Computed values

When SiI₄ on the Si(100)-(2×1):Cl surface, one Cl on every dimer atom (intact molecule, surface coverage 0.85 nm^-2) is calculated with HSE06-D3//r2SCAN+rVV10 (remark: not checked against measurements), the E_slab+ads − E_slab − E_ads,free is -0.60 eV.

When SiBr₂Cl₂ adsorbed on the Si-terminated (101̄1) surface of hexagonal MoSi₂ is calculated with r2SCAN+rVV10//rev-vdW-DF2 (remark: the same calculation in rev-vdW-DF2 missed its lab check), the chemisorption or physisorption energy (negative if bound) is -0.51 eV and the formation energy (gas-phase reference states: HCl, SiH₄, HBr, H₂) is -3.73 eV.

We ran ωB97M-V//r2SCAN+rVV10 on SiH2(NEt2)2 adsorbed on bare α-Al2O3(0001) (intact molecule, surface coverage 0.73 nm^-2) (remark: not checked against measurements; partly dissociated, with a bond stretched by over 18%) and found that its E_slab+ads − E_slab − E_ads,free is -3.47 eV.

We ran rev-vdW-DF2 on O₃ adsorbed on the Rh(111) surface precovered with 2.0 × 10^14 CH₂CHCH₂/cm² (1.01 nm² surface supercell) (remark: this method missed its lab check on clean surfaces; a stray imaginary mode, so a lower structure may lie near; an adsorbed state may be short-lived; it may split as it lands) and found that its chemisorption or physisorption energy (negative if bound) is -2.86 eV.

When SiCl₄ adsorbate on a fluorinated m-HfO₂(1̄11) slab, 18.3 F atoms/nm² (intact molecule, surface coverage 0.76 nm^-2) is calculated with RPBE-D3//r2SCAN+rVV10 (remark: not checked against measurements; the surface is metastable, as it has a lower form), the E_slab+ads − E_slab − E_ads,free is -0.37 eV.

When Ru(C2H5)Cp(CO)2 adsorbed on Ru(0001) precovered with 7.5 NH per nm² (1.59 nm² surface supercell) is calculated with optB88-vdW//rev-vdW-DF2 (remark: the same calculation in rev-vdW-DF2 missed its lab check on clean surfaces), the chemisorption or physisorption energy (negative if bound) is -1.75 eV and the adsorption energy penalty vs. the clean surface (positive = weaker binding) is 0.90 eV.

When GaMe3 adsorbed on α-quartz SiO2(0001) with 9.7 geminal silanols per nm² (coverage 0.70 per nm², intact) is calculated with rev-vdW-DF2//r2SCAN+rVV10 (remark: the same calculation in r2SCAN+rVV10 missed its lab check), the E_slab+ads − E_slab − E_ads,free is -0.52 eV.

When atomic F on Si-terminated IrSi(011) (axes b < a < c) is calculated with r2SCAN+rVV10//rev-vdW-DF2 (remark: the same calculation in rev-vdW-DF2 missed its lab check), the chemisorption or physisorption energy (negative if bound) is -5.49 eV and the ΔEf [HF(g)/H₂(g) reference] is -1.82 eV.